Simulation summary

PBE gives a (100)-oriented GaAlP2 surface (Pmn2_1) (7.7 Å thick layer) (remark: doubtful: it includes the strain energy of another functional's geometry) a γ_surf of 0.76 J/m^2.

LDA predicts that a (100)-oriented hafnium titanate surface (I-4m2) (5.8 Å thick layer) has a VBM depth below vacuum of 6.92 eV.

PBEsol gives Al3PAs2 (I-4m2) a calculated largest energy gap near the Fermi level of 1.335 eV and a calculated gap between the highest occupied and lowest unoccupied levels of 1.335 eV.

PBE gives a (010)-oriented aluminum niobate surface (Cmmm) (9.7 Å thick layer) a VBM depth below vacuum of 6.98 eV.

PBEsol predicts that the v_Ni^0 defect in Sc2Ni2In (P4/mbm) (30-atom cell, chemical potentials of the pure elements) has an E_form of 0.88 eV.

PBE gives InGaAsBi (R3m) (remark: doubtful) a C44 of 19.15 GPa, a Poisson's ratio ν_H in the Hill approximation of 0.286, a longitudinal wave velocity of the polycrystalline aggregate of 3.354 km/s, a transverse sound velocity v_t of the polycrystalline aggregate of 1.835 km/s and a Debye characteristic temperature from elastic data of 193.3 K.

MACE-MPA-0 (machine-learned potential) gives In4AlP4Sb (I-4) an average volume per atom of 26.7 Å³/atom.

PBE predicts that a (010) film of InSn (about 10 Å thick ({110} on the underlying cubic axes), with Tl for the outermost In) (remark: doubtful) has an electronic density of states near the Fermi level (within about 0.2 eV) of 0.541 states/eV per atom.

r2SCAN predicts that a (001)-oriented m-hafnia surface (7.9 Å thick layer) has a γ_surf of 1.60 J/m^2.

PET-OMat-S (machine-learned potential) gives the Ta_Hf^0 defect in HfTa2Si6 (C222) (36-atom cell, chemical potentials of the pure elements) an E_form of -0.08 eV.

PET-OMAD-S (machine-learned potential) predicts that Sr3CaPb12 (Im-3m) (remark: doubtful: the cell and its end members may not have kept one structure) has a mixing enthalpy with respect to Pm-3m SrPb3 and Pm-3m CaPb3 of -0.46 meV atom⁻¹.

PBEsol gives the Pd_Cu defect (site 1 of 2) in kesterite-type CZTS (+2% (001) epitaxial strain, dopant fraction 1/8) (remark: doubtful) a total magnetic moment per cell of 0.380 μB and a largest local magnetic moment (spin contribution) of 0.161 μB.

PBEsol predicts that a (001)-oriented TaMoO4 surface (P2_1/c) (7.4 Å thick layer) has an electronic density of states near the Fermi level (within about 0.2 eV) of 0.331 states/eV per atom.

PBE predicts that ZrTi2N3 (I4/mmm) (remark: doubtful: it includes the strain energy of another functional's geometry) has a formation enthalpy of -1.90 eV/atom.

LDA predicts that manganese selenide (R-3m) has a largest local magnetic moment (spin contribution) of 4.179 μB.

PBE gives InCoO3 (P6_3/mmc) an electronic density of states near the Fermi level (within about 0.4 eV) of 0.600 states/eV per atom, a spin polarisation near the Fermi level of -73.94 % and a largest local magnetic moment (spin contribution) of 1.421 μB.

r²SCAN+D4 gives a (101)-oriented tellurium dioxide surface (P4_32_12) (8.1 Å thick layer) a VBM depth below vacuum of 6.28 eV.

PBEsol predicts that a (11-20)-oriented CdZnSSe surface (P3m1) (4.1 Å thick layer) (remark: doubtful: it includes the strain energy of another functional's geometry) has a γ_surf of 0.24 J/m^2.

r2SCAN gives Rb2KAsF6 (Fm-3m) an average volume per atom of 18.7 Å³/atom.

r2SCAN predicts that Ba2LaCu2TlO7 (Pmm2) has an electronic density of states near the Fermi level (within about 0.4 eV) of 0.133 states/eV per atom.

PBEsol+D3(BJ) predicts that a (110)-oriented chalcopyrite BeSnAs2 surface (15.8 Å thick layer) has a VBM depth below vacuum of 4.90 eV.

HSE06@PBE gives a sheet of Ge2SbInS5 (P3m1) (1 monolayer) (remark: doubtful) an electron affinity (EA) of 4.56 eV.

PET-OMat-S (machine-learned potential) predicts that InGaSc2Al2N6 (Cm) has a polycrystalline shear modulus in the Voigt-Reuss-Hill approximation of 67.95 GPa, a Young's modulus (Voigt–Reuss–Hill average) of 177.3 GPa, a max. Γ phonon freq. (computed cell) of 700.9 cm-1, a Poisson's ratio ν_H in the Hill approximation of 0.304, a longitudinal wave velocity of the polycrystalline aggregate of 7.406 km/s and a transverse sound velocity v_t of the polycrystalline aggregate of 3.926 km/s.

PBEsol gives a sheet of Nb3MoS8 (R3m) (1 monolayer) an E_vac − E_F of 6.20 eV.